{"formula": "ScHfInAl", "sg": "P4mm, #99", "xc": "r²SCAN", "mean atoms-in-molecules (AIM) basin volume for Sc [Å3]": 13.4, "mean atoms-in-molecules (AIM) basin volume for Hf [Å3]": 18.5, "mean atoms-in-molecules (AIM) basin volume for In [Å3]": 26.6, "mean atoms-in-molecules (AIM) basin volume for Al [Å3]": 22.8}
{"formula": "V4FeRh", "sg": "P4/mmm, #123", "xc": "r²SCAN", "mean atoms-in-molecules (AIM) basin volume for V [Å3]": 11.5, "mean atoms-in-molecules (AIM) basin volume for Fe [Å3]": 14.9, "mean atoms-in-molecules (AIM) basin volume for Rh [Å3]": 18.3}
{"formula": "K4Y3NpSe8", "sg": "R-3m, #166", "xc": "r²SCAN+rVV10", "mean atoms-in-molecules (AIM) basin volume for K [Å3]": 21.3, "mean atoms-in-molecules (AIM) basin volume for Y [Å3]": 15.4, "mean atoms-in-molecules (AIM) basin volume for Np [Å3]": 22.0, "mean atoms-in-molecules (AIM) basin volume for Se [Å3]": 38.8}
{"formula": "YRhIn", "sg": "P-62m", "xc": "r²SCAN", "mean atoms-in-molecules (AIM) basin volume for Y [Å3]": 15.6, "mean atoms-in-molecules (AIM) basin volume for Rh [Å3]": 25.5, "mean atoms-in-molecules (AIM) basin volume for In [Å3]": 22.2}
{"formula": "nickel monoaluminide", "sg": "P2_13, #198", "xc": "r²SCAN", "mean atoms-in-molecules (AIM) basin volume for Ni [Å3]": 18.2, "mean atoms-in-molecules (AIM) basin volume for Al [Å3]": 5.8}
{"formula": "Sr2Pd3AgGe4", "sg": "P-4m2, #115", "xc": "r²SCAN", "mean atoms-in-molecules (AIM) basin volume for Sr [Å3]": 18.3, "mean atoms-in-molecules (AIM) basin volume for Pd [Å3]": 21.9, "mean atoms-in-molecules (AIM) basin volume for Ag [Å3]": 20.5, "mean atoms-in-molecules (AIM) basin volume for Ge [Å3]": 19.7}
{"formula": "RbK2YI6", "sg": "R3", "xc": "r²SCAN+rVV10", "mean atoms-in-molecules (AIM) basin volume for Rb [Å3]": 29.8, "mean atoms-in-molecules (AIM) basin volume for K [Å3]": 23.3, "mean atoms-in-molecules (AIM) basin volume for Y [Å3]": 16.0, "mean atoms-in-molecules (AIM) basin volume for I [Å3]": 58.5}
{"formula": "Ni12GaSb3", "sg": "P4/mmm, #123", "xc": "r²SCAN", "mean atoms-in-molecules (AIM) basin volume for Ni [Å3]": 11.3, "mean atoms-in-molecules (AIM) basin volume for Ga [Å3]": 11.4, "mean atoms-in-molecules (AIM) basin volume for Sb [Å3]": 16.0}